Calculations on Ir2PtNiAl4 (Pm) with DFT (PBEsol) yield an average distance from the Al site to its 8 nearest neighbors of 2.592 Å.